First-principles data

With optPBE-vdW, we obtain for Y₂PoTe (P4/mmm, #123) a bulk modulus of 57 GPa.

With DFT-PBEsol, we obtain for Pt2AgZn2 (P4/mbm) a bulk modulus of 167 GPa.

Calculations on Co₂PtAl₃ (P2/m, #10) with DFT-r2SCAN yield a bulk modulus of 200 GPa.

With PET-OMat-S (machine-learned potential), we obtain for Mg₃HgTe₂Se₂ (Cmm2, #35) a bulk modulus of 38 GPa.

Calculations on Al₅P₂As₂Sb (R3m, #160) with DFT-PBEsol yield a bulk modulus of 72 GPa.

Calculations on MgYCu₂ (Fm-3m, #225) with DFT-HSE06 yield a bulk modulus of 67 GPa.

With DFT-PBEsol, we obtain for Zn₅Se₂Te₃ (Imm2, #44) a bulk modulus of 55 GPa.

Calculations on In₂Al₂PSb₃ (Cmm2, #35) with DFT-HSE06 yield a bulk modulus of 56 GPa.